Li3Mo2AlO6 (space group C2/m, no. 12); PBE (remark: doubtful: it includes the strain energy of another functional's geometry); formation energy per atom -2.15 eV atom⁻¹
HfZr3Si4Se4 (space group I4mm); LDA (remark: doubtful: it includes the strain energy of another functional's geometry); formation energy per atom -1.17 eV atom⁻¹
Ti4N4SO (space group Cm, no. 8); AM05; formation energy per atom -1.68 eV atom⁻¹
PbZnO2 (space group P21/m, no. 11); PBEsol; formation energy per atom -1.15 eV atom⁻¹
Ge2Bi2SeSTe3 (space group Cm); PBEsol; formation energy per atom -0.15 eV atom⁻¹
CuGaSSe (space group P3m1); PBE (remark: doubtful: it includes the strain energy of another functional's geometry); formation energy per atom -0.39 eV atom⁻¹
In6C3TeS2 (space group Cm); revPBE+D3(BJ); formation energy per atom 0.32 eV atom⁻¹
GaAl4As3Sb2 (space group R3m, no. 160); PBEsol; formation energy per atom -0.24 eV atom⁻¹
ScGaIn2O6 (space group R3, no. 146); revPBE; formation energy per atom -1.92 eV atom⁻¹
Ga3BP4 (space group R3m); PBE; formation energy per atom -0.23 eV atom⁻¹
ordered Si0.5Ge0.5 (space group Iba2, no. 45); r²SCAN+rVV10 (remark: doubtful: it includes the strain energy of another functional's geometry); formation energy per atom 0.18 eV atom⁻¹
Ag5CuSn6 (space group R-3, no. 148); r2SCAN; formation energy per atom 0.09 eV atom⁻¹